Simulation summary

When Ag₂MnWO₆ (space group R3, No. 146) is calculated with DFT (PBEsol), the photon energy at which the absorption coefficient reaches 10 μm⁻¹ is 1.682 eV, the optical reflectivity at a wavelength of 589 nm is 36.09 %, the optical constant n at 589 nm is 3.401, the 589 nm extinction coefficient is 1.386, the optical constant n at 193 nm is 1.587 and the 193 nm extinction coefficient is 1.092.
We ran DFT (r2SCAN) on Ti6AlInN2 (space group P4/mmm) and found that its formation energy is -1.0 eV per atom.